Calculated properties

[r2SCAN meta-GGA] monoclinic Pt₃NiGeSi₃ [#6], +3% uniaxial strain along [001], other dimensions held: DOS within ~0.2 eV of E_F = 0.297 states/eV per atom, strain energy per atom = 10.46 meV per atom, longitudinal stress in uniaxial tension (+) or compression (−) = 7.283 GPa
[r2SCAN+D3(BJ)] orthorhombic B₂NP [#38], at 3 GPa: cell volume per atom = 11.6 Å³/atom
[r2SCAN meta-GGA] tetragonal SrPd₂AsBi [#107], on the lattice of SrPd2AsSb: DOS within ~0.2 eV of E_F = 0.374 states/eV per atom
[DFT (PBE)] trigonal ordered Mg₀.₅Hg₀.₅Se₀.₅Te₀.₅ [#156]: elastic stiffness coefficient c33 = 59.99 GPa, elastic stiffness coefficient c44 = 10.86 GPa, polycrystalline Poisson's ratio ν (Hill average) = 0.341, polycrystalline P-wave velocity = 3.140 km/s, transverse sound velocity v_t of the polycrystalline aggregate = 1.544 km/s, Debye temperature (elastic) = 162.8 K
[r2SCAN meta-GGA] trigonal ordered In₀.₅Sc₀.₅N [#156] (remark: doubtful): directional harmonic mean hole mass ⟨1/m_h*⟩⁻¹ = 0.576 m_e
[DFT (PBEsol)] cubic ordered Mg₀.₅Zn₀.₅O [#216]: cell volume per atom = 11.8 Å³/atom
[PET-OMAD-S (machine-learned potential)] TaWN [P3m1]: ΔH_f = -0.53 eV per atom
[DFT (PBE)] tetragonal ordered BaHf₀.₅Zr₀.₅O₃ [#123], -1.6% biaxial strain in the (110) plane: average electron effective mass = 0.50 m_e